Simulation summary

## CsTa13GaBi4 in Pmmm
r2SCAN meta-GGA results
shear modulus: 25 GPa
modulus of elasticity in tension: 65 GPa

## PtP₂ in Pnnm, #58
r2SCAN meta-GGA results
density: 8.86 g cm⁻³
energy of cohesion: 4.90 eV atom⁻¹
experiment: PtP2 (Pa-3): density = 9.01 g/cm³ (298 K)

## Cu2Nb7TcO20F in Cm
HSE06 hybrid DFT results
calculated min. direct gap: 1.89 eV

## CsBa2AgHg2Te2Se2F2 in Cm
r2SCAN meta-GGA results
bulk modulus: 28 GPa

## α-ZnP₂
r2SCAN+rVV10 results
density: 3.62 g cm⁻³
ΔE vs. competing phases: -108 meV/atom
energy of cohesion: 3.24 eV atom⁻¹
experiment: density = 3.51 g/cm³ (tetragonal)

## Ni₂Se₃O₁₁ in Amm2, #38
r2SCAN+U+rVV10 results
density: 4.27 g cm⁻³
ΔE vs. competing phases: 37 meV/atom

## MnO2 in I4/m
r2SCAN+U results
area-weighted mean surface energy from the Wulff construction: 1.16 J/m^2
proportion of the equilibrium particle surface occupied by the dominant facet type: 38 %
flatness of the crystal's equilibrium form: 1
elongation of the Wulff shape: 1.63
particle sphericity from the Wulff construction: 0.90
formation energy of a 5 nm nanoparticle: -1.720 eV atom⁻¹

## ThNa₆K₂Te₆ in R3̄, #148
r2SCAN+rVV10 results
formation energy: -1.23 eV atom⁻¹

## Ru₈Ag₈O₂₇ in P1, #1
r2SCAN meta-GGA results
remark: the magnetic order is undecided
magnetic moment: 0.07 μB/atom

## Cd₄SeS₃ in Pm3̄m, #221
r2SCAN+rVV10 results
average volume per atom: 20.7 Å3/atom

## (100)-oriented Ti₄N₅H surface in I4, #79
r2SCAN meta-GGA results
workfunction: 3.49 eV

## In₂Sc₂Bi₂S₉ in P2₁/m, #11
the study of doping limits (r2SCAN+rVV10, against HSE06's band edges) results
n-type Fermi-level pinning position below the conduction band edge: 0.57 eV

## Mn₃La₂O₉ in P3̄c1, #165
r2SCAN meta-GGA results
density: 6.11 g cm⁻³
ΔE vs. competing phases: 65 meV/atom
energy of cohesion: 5.71 eV atom⁻¹

## BaLa2Cu2O7 in I4/mmm
r2SCAN meta-GGA results
mass of O₂ liberated in step 1 per unit mass of starting material: 1.5 %

## Ac₃CsSb₂S₂ in R3̄m, #166
r2SCAN+rVV10 results
formation energy: -1.82 eV atom⁻¹

## Mo₂Ti₆N₇ in P4/mmm, #123
r2SCAN meta-GGA results
formation energy: -1.59 eV atom⁻¹

## Pt₄Ni₅ in C2/m, #12
r2SCAN meta-GGA results
remark: the magnetic order is undecided
magnetic moment: 0.66 μB/atom

## (010)-oriented SnPtTb₂ surface in P2₁/m, #11
RPA, on RPBE's structures results
RPA adsorption energy of H: -0.44 eV
ΔE_ads of CO at the RPA level: -1.29 eV
RPA adsorption energy of H relative to that of CO: 0.85 eV

## ReCuO₄ in P2₁/c, #14
r2SCAN+U+rVV10 results
ΔE vs. competing phases: 31 meV/atom

## CsLu2CuTeSe3 in Cmcm
r2SCAN+rVV10 results
density: 6.96 g cm⁻³
ΔE vs. competing phases: 34 meV/atom
energy of cohesion: 4.68 eV atom⁻¹

## AlVMn₂ in Fm3̄m, #225
r2SCAN meta-GGA results
magnetic moment: 1.04 μB/atom
experiment: saturation moment per atom = 0.485 μB (L21, 5 K)

## Al₂CdGeAs₄ in I4̄2m, #121
r2SCAN with spin-orbit coupling results
coefficient of the k-linear term in the conduction-band-edge spin splitting calculated with r2SCAN: 0.05 eV Å
Rashba-like share of the spin pattern at the bottom of the conduction band (r2SCAN meta-GGA): 0.00 %
valley splitting at the valence band maximum (r2SCAN): 0.000 meV

## Ba6Ag5 in Immm, (011) surface
r2SCAN meta-GGA results
workfunction: 2.37 eV

## (131̄)-oriented GaNbZrGe₃ surface in C2, #5
r2SCAN meta-GGA results
surface energy per unit area: 1.52 J/m^2